DFT results

PBEsol run on Cu2GaAlO4 (P-3m1) finished: elastic constant C33 = 538.9 GPa, elastic constant C44 = 33.50 GPa
PBE run on Sc2BN3 (I4/mmm) finished: elastic constant C33 = 457.9 GPa, elastic constant C44 = 58.07 GPa
r2SCAN run on YAgGe (P-62m) finished: elastic constant C33 = 160.1 GPa, elastic constant C44 = 65.20 GPa, Poisson's ratio (Hill average) = 0.242, longitudinal speed of sound in a polycrystal = 4.797 km/s, transverse speed of sound in a polycrystal = 2.799 km/s, elastic Debye temperature = 336.9 K
PBE+D3 run on ordered In₀.₅Ga₀.₅Se (R3m) finished: elastic constant C33 = 36.37 GPa, elastic constant C44 = 9.93 GPa
PBE+D3(BJ) run on copper hydride (P6₃mc) finished: elastic constant C33 = 174.8 GPa, elastic constant C44 = 36.19 GPa, Poisson's ratio (Hill average) = 0.373, longitudinal speed of sound in a polycrystal = 5.011 km/s, transverse speed of sound in a polycrystal = 2.255 km/s, elastic Debye temperature = 382.8 K
PBEsol run on cristobalite-type boron arsenate finished: elastic constant C33 = 105.4 GPa, elastic constant C44 = 48.14 GPa, Poisson's ratio (Hill average) = 0.190, longitudinal speed of sound in a polycrystal = 5.454 km/s, transverse speed of sound in a polycrystal = 3.376 km/s, elastic Debye temperature = 489.4 K
LDA run on KC (I4₁/acd) finished: elastic constant C33 = 44.17 GPa, elastic constant C44 = 7.96 GPa, Poisson's ratio (Hill average) = 0.337, longitudinal speed of sound in a polycrystal = 4.712 km/s, transverse speed of sound in a polycrystal = 2.337 km/s, elastic Debye temperature = 269.9 K
r2SCAN run on ordered K₀.₅Na₀.₅TaO₃ (P4/mmm) finished: elastic constant C33 = 472.1 GPa, elastic constant C44 = 90.11 GPa
PBE run on RbPb₂PBr₂ (P6̄m2) finished: elastic constant C33 = 57.11 GPa, elastic constant C44 = 16.13 GPa, Poisson's ratio (Hill average) = 0.298, longitudinal speed of sound in a polycrystal = 2.782 km/s, transverse speed of sound in a polycrystal = 1.492 km/s, elastic Debye temperature = 153.8 K
PBEsol run on Ir₂NiSi₆ (I4/mmm) finished: elastic constant C33 = 234.7 GPa, elastic constant C44 = 63.41 GPa
PBE+D3(BJ) run on 1T-hafnium disulfide finished: elastic constant C33 = 44.17 GPa, elastic constant C44 = 12.20 GPa
PBE run on ordered Sc₀.₅In₀.₅N (R3̄m) finished: elastic constant C33 = 339.5 GPa, elastic constant C44 = 76.91 GPa, Poisson's ratio (Hill average) = 0.263, longitudinal speed of sound in a polycrystal = 7.026 km/s, transverse speed of sound in a polycrystal = 3.982 km/s, elastic Debye temperature = 571.3 K
PBE+D3(BJ) run on CdHgZnS₃ (P3m1) finished: elastic constant C33 = 108.3 GPa, elastic constant C44 = 15.75 GPa, Poisson's ratio (Hill average) = 0.367, longitudinal speed of sound in a polycrystal = 3.958 km/s, transverse speed of sound in a polycrystal = 1.812 km/s, elastic Debye temperature = 211.2 K
r2SCAN run on D022 tantalum trialuminide (I4/mmm) finished: elastic constant C33 = 302.0 GPa, elastic constant C44 = 117.1 GPa, Poisson's ratio (Hill average) = 0.181, longitudinal speed of sound in a polycrystal = 6.543 km/s, transverse speed of sound in a polycrystal = 4.083 km/s, elastic Debye temperature = 535.5 K
PBEsol run on ordered Ga₀.₅Al₀.₅Sb (R3m) finished: elastic constant C33 = 103.5 GPa, elastic constant C44 = 26.36 GPa, Poisson's ratio (Hill average) = 0.262, Vickers hardness (empirical estimate) = 4.504 GPa, longitudinal speed of sound in a polycrystal = 4.357 km/s, transverse speed of sound in a polycrystal = 2.473 km/s [expt.: Ga0.5Al0.5Sb (alloy, F-43m): Knoop hardness = 335 kgf/mm² (polycrystal)]
PBEsol run on wurtzite cadmium telluride (P6₃mc) finished: elastic constant C33 = 71.15 GPa, elastic constant C44 = 11.83 GPa, Poisson's ratio (Hill average) = 0.351, longitudinal speed of sound in a polycrystal = 3.216 km/s, transverse speed of sound in a polycrystal = 1.540 km/s, elastic Debye temperature = 158.8 K [expt.: CdTe (F-43m): Poisson's ratio = 0.4, longitudinal speed of sound = 3.08 km/s; CdTe (zincblende, F-43m): transverse speed of sound = 1.7 km/s (300 K), Debye temperature = 160 K (calorimetric, low-temperature limit)]
rVV10 run on Al4TeSeS2 (P3m1), on the lattice of Ga4TeSeS2 finished: elastic constant C33 = 44.67 GPa, elastic constant C44 = 11.55 GPa, Poisson's ratio (Hill average) = 0.262
PW91 run on chalcopyrite magnesium silicon phosphide finished: elastic constant C33 = 76.94 GPa, elastic constant C44 = 48.82 GPa, Poisson's ratio (Hill average) = 0.295, longitudinal speed of sound in a polycrystal = 7.194 km/s, transverse speed of sound in a polycrystal = 3.879 km/s, elastic Debye temperature = 463.1 K
PBE run on Pb2MgSeTe2 (P-3m1), on the lattice of Pb2CdSeTe2 finished: elastic constant C33 = 63.07 GPa, elastic constant C44 = 27.23 GPa, Poisson's ratio (Hill average) = 0.271, longitudinal speed of sound in a polycrystal = 3.175 km/s, transverse speed of sound in a polycrystal = 1.780 km/s, elastic Debye temperature = 187.2 K
PBE run on chalcopyrite lithium indium telluride (I4̄2d) finished: elastic constant C33 = 35.73 GPa, elastic constant C44 = 15.17 GPa, Poisson's ratio (Hill average) = 0.303, longitudinal speed of sound in a polycrystal = 2.871 km/s, transverse speed of sound in a polycrystal = 1.526 km/s, elastic Debye temperature = 156.6 K
PBE run on Be₃CaO₄ (I4̄2m) finished: elastic constant C33 = 132.5 GPa, elastic constant C44 = 84.51 GPa, Poisson's ratio (Hill average) = 0.328, longitudinal speed of sound in a polycrystal = 8.519 km/s, transverse speed of sound in a polycrystal = 4.310 km/s, elastic Debye temperature = 693.3 K
optB88-vdW run on strontium nitride fluoride (R3̄m) finished: elastic constant C33 = 93.09 GPa, elastic constant C44 = 35.59 GPa, Poisson's ratio (Hill average) = 0.235, longitudinal speed of sound in a polycrystal = 5.058 km/s, transverse speed of sound in a polycrystal = 2.978 km/s, elastic Debye temperature = 368.8 K
PBE run on tin nitride (P31c) finished: elastic constant C33 = 177.3 GPa, elastic constant C44 = 42.53 GPa
PBE run on PbSi₅N₈ (R3̄m), keeping the GeSi₅N₈ lattice finished: elastic constant C33 = 741.7 GPa, elastic constant C44 = 206.5 GPa
PBEsol run on HfNbO₄ (I4̄m2) finished: elastic constant C33 = 145.7 GPa, elastic constant C44 = 20.65 GPa, Poisson's ratio (Hill average) = 0.433, longitudinal speed of sound in a polycrystal = 5.413 km/s, transverse speed of sound in a polycrystal = 1.857 km/s, elastic Debye temperature = 264.2 K
PBEsol run on lithium iodide (P6₃mc) finished: elastic constant C33 = 23.56 GPa, elastic constant C44 = 4.32 GPa, Poisson's ratio (Hill average) = 0.368, longitudinal speed of sound in a polycrystal = 2.513 km/s, transverse speed of sound in a polycrystal = 1.148 km/s, elastic Debye temperature = 121.6 K [expt.: LiI (NaCl structure, Fm-3m): Poisson's ratio = 0.262 (polycrystal, 298 K, Voigt-Reuss-Hill average of single-crystal constants, from single-crystal elastic constants), longitudinal speed of sound = 2.844 km/s (polycrystal, derived from elastic constants and density, VRH average), transverse speed of sound = 1.609 km/s (polycrystal, derived from elastic constants and density, VRH average); LiI (rock salt, Fm-3m): Debye temperature = 179.8 K (single crystal, 295 K, from elastic constants, from Hill average velocities, ultrasonic pulse)]
PBEsol run on La₂Ag₁₇ (R3̄m) finished: elastic constant C33 = 158.7 GPa, elastic constant C44 = 21.42 GPa, Poisson's ratio (Hill average) = 0.371, longitudinal speed of sound in a polycrystal = 3.769 km/s, transverse speed of sound in a polycrystal = 1.705 km/s, elastic Debye temperature = 214.2 K
r2SCAN run on ScSbO₄ (I4̄) finished: elastic constant C33 = 21.68 GPa, elastic constant C44 = 2.17 GPa, Poisson's ratio (Hill average) = 0.217, longitudinal speed of sound in a polycrystal = 2.489 km/s, transverse speed of sound in a polycrystal = 1.497 km/s, elastic Debye temperature = 165.1 K
PBEsol run on ordered MgS₀.₅Se₀.₅ (R3m) finished: elastic constant C33 = 87.03 GPa, elastic constant C44 = 14.01 GPa
PBE+D3(BJ) run on epsilon-InSe (P-6m2) finished: elastic constant C33 = 33.10 GPa, elastic constant C44 = 10.31 GPa
LDA run on LaLuAl₂O₆ (P4/mmm) finished: elastic constant C33 = 408.0 GPa, elastic constant C44 = 157.1 GPa
PBE run on La₆AlSn (P4/mmm) finished: elastic constant C33 = 63.29 GPa, elastic constant C44 = 30.53 GPa